Compound  Space group  Functional  Remark  Energy of mixing ΔE_mix (reference states: SrGeH6 and SrSiH6, both in space group R-3m) [meV per atom]
Sr2SiGeH12  R-3m  DFT-r2SCAN  doubtful: the cell and its end members may not have kept one structure  0.961